Within rev-vdW-DF2, an adlayer of TiCp on Si-terminated C54-TiSi2(111) (cell cross-section 1.82 nm^2) (remark: a forced packing, past saturation) is found to have an electron work function at a surface coverage of 4.4 nm⁻² of 3.72 eV and a mean Bader charge per adsorbate at 4.4 per nm² of 0.62 e.